Simulation summary

- Ru-Ti compound RuTi in Pm-3m, Ti-site Fe, rich limits set by the pure elements or spontaneous vacancies, ignoring other compounds: r²SCAN (remark: not checked against measurements) solution energy (Ru-rich, Fe from bulk Fe) 0.04 eV, solution energy (Ti-rich, Fe from bulk Fe) 1.74 eV
- amorphous In-Ga-Zn oxide (In:Ga:Zn = 4:2:3), O atom (bonded to 3 In and 1 Zn; 2.92 Å from the defect) at an O vacancy (charge +2; the missing O was bonded to 4 In; nearest metals In at 2.3 Å, In at 2.5 Å, In at 2.6 Å, Zn at 3.2 Å and In at 3.4 Å): r²SCAN (remark: such values missed their lab check; a learned potential made the glass) quadrupole coupling C_Q of ¹⁷O 1.95 MHz, field-gradient asymmetry η 0.68
- wurtzite AlN in P63mc, Ge on Al's site next to O on N's site, charge +1, spin 1/2, about Cs symmetry, nucleus: Al with 4 N at 1.87 to 1.90 Å, 6.31 Å from the atom with the most spin, mean of 2 alike: DD-PBE0 on HSE06 geometries (remark: this charge is never the stable one; rough, as it's sensitive to the k-mesh; the isotropic part lacks core polarization) isotropic ²⁷Al hyperfine coupling a 6.23 MHz, axial ²⁷Al hyperfine coupling b (A∥ = a + 2b) -0.15 MHz
- cuprous oxide (Cu2O) in Pn-3m, Cl-Cl pair (Cl_O–Cl_O), in its lowest form at each charge: DD-r2SCAN (remark: not checked against measurements) transition level above valence band (+1/0) 0.45 eV, pressure coefficient of the transition level's height above the valence band (+1/0) -111 meV/GPa, pressure coefficient of the transition level's depth below the conduction band (+1/0) 132 meV/GPa
- ordered Hf0.5Zr0.5O2 in Pc, W-H pair (W_Hf–H_i), polar orthorhombic phase, Hf and Zr in alternate (001) planes, charge +1, spin 1, about C1 symmetry, nucleus: Zr with 7 O at 2.03 to 2.27 Å, 3.37 Å from the atom with the most spin: r2SCAN on HSE06 geometries net spin on the atom (in its Voronoi cell) 0.007 electrons
- GaAs(110) slab, initially bare, with Cl surface coverage of 8.9 atoms per square nanometre, 1.35 nm² cell: r2SCAN+rVV10 (remark: a rebuilt layer, which a real surface needn't reach; this method missed its lab check on level shifts) highest occupied level of the slab's upper half (relative to vacuum) -6.98 eV, lowest unoccupied level of the slab's upper half (relative to vacuum) -5.01 eV
- the gas-phase protolysis GeCl4 + CH3SH → GeCl3SCH3 + HCl: PBE0-D3(BJ)//ωB97X-D3(BJ) (remark: the same calculation in ωB97M-V missed its lab check on activation energies) activation enthalpy at 298 K (from separated reactants, singlet path) 75.8 kJ/mol
- adsorbate-free Si(001)-(2×1) strained biaxially by +3.0% in the surface plane, reaction In (second layer) + Si (top layer) → In (top layer) + Si (second layer) (direct exchange between the top two layers; the two bonded atoms swap places directly, with no adatom or vacancy to help), 2.51 nm² cell: rev-vdW-DF2//r2SCAN+rVV10 (remark: not checked against measurements; a bare dimer is flat rather than buckled in some state; its electronic state is in doubt; on this stretched face a flat dimer may be lower) activation barrier 0.86 eV, reverse barrier 1.55 eV
- isolated B adatom on the clean (001) surface of tetragonal β-Mo2N-type W2N: rev-vdW-DF2 (remark: not checked against measurements; the surface is metastable, as it has a lower form; one such structure, met by chance) adsorption energy from the free atom, once it has entered or rearranged the surface -7.061 eV
- monolayer boron phosphide on a polar monolayer of CuInP2Se6, 2×2 on 1×1 cells, the polar layer strained to fit, the polar layer's dipole towards boron phosphide, which lies on its side with the Cu: rev-vdW-DF2 (remark: not checked against measurements) electrostatic potential step (vacuum above minus below) 0.430 V
- am-HfO2 with a surface OH concentration of 6.7 per nm², C atom (bonded to 3 H and N; one of 8 alike) of intact adsorbed Hf(NMe2)4, coverage 0.84 per nm²: PBEsol ΔSCF on r2SCAN+rVV10 geometries (remark: not checked against measurements; one small patch, and a learned potential made the glass; at best metastable, as a reacted form is lower; a bond of the surface opens) core-level C 1s binding-energy shift (relative to C bonded to 3 H and N in gaseous Hf(NMe2)4, a mean over 8 such atoms) -0.64 eV
- H-terminated Si(110) (one H per surface Si atom), etch step (*Si)(*SiH)Si(OH)2 + H2O(g) → (*SiH)Si(OH)3 + *SiH (H2O breaking the Si-Si back bond; once the site has reacted with 1 H2O), 1.25 nm² cell: rev-vdW-DF2//r2SCAN+rVV10 (remark: not checked against measurements) adsorption energy before reaction (negative if bound) -0.48 eV, reaction energy (from the separated reactants to the product) -1.44 eV
- monoclinic ZrO2 in P21/c, Be on Zr's site, charge -1, spin 1/2, about C1 symmetry, nucleus: Zr with 7 O at 2.05 to 2.21 Å, 2.2 Å from the atom with the most spin: r2SCAN on HSE06 geometries (remark: this charge is never the stable one; the isotropic part is numerically unsure by about 3 MHz; the isotropic part lacks core polarization; in a test radical the isotropic part was over 25% off the all-electron value) isotropic ⁹¹Zr hyperfine coupling a 12.2 MHz
- a-InGaZnO4, reaction In-O + NH3 → In-NH2 + H-O of one molecule with one In-O bond, lowest found in a search over such bonds: PBE0-D3(BJ) on r2SCAN+rVV10 geometries (remark: the same calculation in r2SCAN+rVV10 missed its lab check on reaction energies; a learned potential made the glass; the search is unsure in glasses with a metal; the attacked bond doesn't fully break; includes a lasting rearrangement of the glass) reaction energy (from the free gas and the empty glass, negative if favourable) -0.15 eV
- β-Si3N4(0001) terminated with 6.0 NH2 and 6.0 NH groups per nm², reaction N-H* + Al(iBu)3 → N-Al(iBu)2* + isobutane (first ligand exchange), 1.50 nm² cell: RPBE//r2SCAN+rVV10 (remark: r2SCAN+rVV10 missed its lab check on barriers) activation barrier (from the adsorbed state) 1.17 eV, transition-state energy (relative to the separated reactants) 1.27 eV, reverse barrier (from the adsorbed products) 1.66 eV, overall barrier (largest rise from any state to a later one, desorption included) 1.27 eV
- Si3H8* → SiH3SiH2SiH2* + H* on the Si-terminated tetragonal MoSi2(112) surface with 9.7 CO/nm² preadsorbed, 1.24 nm² cell: r2SCAN+rVV10//rev-vdW-DF2 (remark: the same calculation in rev-vdW-DF2 missed its lab check on clean surfaces' barriers; the surface itself rearranges; the layer rearranges into a lower form than its reference; the layer has a lower arrangement that the search missed; counts from the reactant's rearranged layer; the top may be too high, as its layer is in a higher form than the reactant's; may include a further rebuilding of the surface; the top lies below the separated reactants or products) activation barrier from the adsorbed reactant 0.55 eV